First-principles data

When V_{Ge}× (site 4 of 11) in SnGe₁₁ (Pm) (Sn-rich limit, 24-atom supercell) is calculated with SCAN (remark: doubtful: it includes the strain energy of another functional's geometry), the formation enthalpy is 1.69 eV.

We ran MACE-MPA-0 (machine-learned potential) on Pd_{Al}× in Al₃Pd₂Y (P6/mmm) (54 atoms per supercell, pure elements as reference) and found that its formation enthalpy is -0.26 eV.

We ran r2SCAN+rVV10 on a neutral Cl vacancy (site 3 of 3) in C3Se2Cl4 (P21/m) (36-atom cell, from the pure elements) and found that its formation enthalpy is 2.82 eV.

We ran DFT-r2SCAN on W_{Pd}× (site 3 of 5) in Pd₁₄MnW (P4/mmm) (32 atoms per supercell, pure elements as reference) and found that its formation enthalpy is -0.14 eV.

When V_{Au}× (next to 2 Au and 6 Sn) in Sn₂CuAu (P3̄m1) (36 atoms per supercell, pure elements as reference) is calculated with MACE-MPA-0 (machine-learned potential), the formation enthalpy is 0.54 eV.

When V_{La}× (next to 1 In and 5 Te) in InLa₅Te₄ (I4/m) (30 atoms per supercell, pure elements as reference) is calculated with MACE-MPA-0 (machine-learned potential), the formation enthalpy is 2.20 eV.

We ran DFT (LDA) on V_{S}× in W₂SSeTe₂ (P3m1) (24 atoms per supercell, pure elements as reference) (remark: doubtful: it includes the strain energy of another functional's geometry) and found that its formation enthalpy is 4.26 eV.

When a neutral Mg-on-Ag antisite in BaMgAgGa (R3m) (32-atom cell, from the pure elements) is calculated with DFT-r2SCAN, the formation enthalpy is 0.55 eV.

We ran DFT-r2SCAN on V_{Ta}× (4-fold site) in Ta₅BaO₈ (P4/m) (28 atoms per supercell, pure elements as reference) and found that its formation enthalpy is 4.16 eV.

When V_{Au}× in AuMg₃N (Pm3̄m) (40 atoms per supercell, pure elements as reference) is calculated with vdW-DF2 (remark: doubtful), the formation enthalpy is 2.21 eV.

When V_{Se}× (site 4 of 4) in Ga₃In₅Se₄S₄ (P1) (32 atoms per supercell, pure elements as reference) is calculated with HSE06+D3(BJ) (remark: doubtful: it includes the strain energy of another functional's geometry), the formation enthalpy is 2.56 eV.

We ran DFT-r2SCAN on V_{Nb}× (site 2 of 2) in Nb₆O (C2/m) (Nb-rich limit, 28-atom supercell) and found that its formation enthalpy is 3.20 eV.